| Compound | Space group | Case | Functional | Remark | Surface energy [J m-2] |
|---|---|---|---|---|---|
| PdTi4 | I4/mmm, tetragonal | (001) face, 8.5 Å film | HSE | doubtful: it includes the strain energy of another functional's geometry | 1.59 |